Computed values

| Formula | Symmetry | Case | Method | Remark | CQ(¹⁷O) [MHz] | Voronoi spin population of the atom [electrons] |
|---|---|---|---|---|---|---|
| monoclinic hafnium oxide | P21/c, monoclinic | Co on the Hf site, charge +2, spin 3/2, about C1 symmetry, nucleus: O with 1 Co at 1.97 Å and 2 Hf at 2.30 to 2.44 Å, 1.97 Å from the atom with the most spin | r2SCAN on HSE06 geometries | a lower, rearranged state exists; the ground state is unsure | -10.2 | 0.797 |
| α-quartz silica | P3221, trigonal | Ir on the Si site, charge +2, spin 1/2, about C2 symmetry, nucleus: O with 1 Si at 1.74 Å and 1 Ir at 1.77 Å, 1.77 Å from the atom with the most spin, mean of 2 alike | r2SCAN on HSE06 geometries | - | -6.76 | 0.116 |